Task: estimate the PBEsol result for klockmannite copper(II) selenide (space group P6$_3$/mmc) (-1% strain applied along the [0001] axis).
Answer: density of states within about 0.4 eV of the Fermi energy 0.337 states/eV per atom, strain-induced change in total energy 0.878 meV/atom and uniaxial stress (tension positive) -1.336 GPa

Q: What does PBEsol give for Li$_2$Cd$_5$ (space group P4/mbm) (remark: doubtful)?
A: The density of states within about 0.4 eV of the Fermi energy is 0.305 states/eV per atom.

Q: What does LDA+U give for CuGe2Zn3O6 (space group P4mm) (remark: doubtful)?
A: The density of states within about 0.4 eV of the Fermi energy is 0.158 states/eV per atom.

Q: What does WC give for RbOs$_2$O$_6$ β-pyrochlore (-0.75% equibiaxial strain in (001))?
A: The density of states within about 0.4 eV of the Fermi energy is 0.597 states/eV per atom.

Task: estimate the PBE result for Fe$_2$PtNi (space group Pmm2).
Answer: density of states within about 0.4 eV of the Fermi energy 0.834 states/eV per atom, spin polarisation near the Fermi level -34.08 % and maximum atom-resolved spin moment 2.761 μB

Q: What does PBEsol give for Ni$_5$Cu$_3$Al$_4$ (space group P3m1)?
A: The density of states within about 0.4 eV of the Fermi energy is 0.490 states/eV per atom.

Task: estimate the PBEsol result for Y$_3$FeB$_7$ (space group Cmcm).
Answer: density of states within about 0.4 eV of the Fermi energy 0.280 states/eV per atom

Q: What does PBE give for HfTaAlC (space group P-3m1) (P-3m1 order with 17% unlike pairs)?
A: The density of states within about 0.4 eV of the Fermi energy is 0.317 states/eV per atom.